Computed values

According to rev-vdW-DF2, the reaction MoO(acac)* → MoO* + acac* on Mo(321) (acac: acetylacetonate) has a d_TS(Mo-C), breaking bond of 3.02 Å, a rigid-slab imaginary frequency at the first-order saddle point, given as a positive number of 74 1/cm, a transition-state net Bader charge of the adsorbate of -1.77 e and a zero-point energy correction to the forward activation energy of 0.02 eV.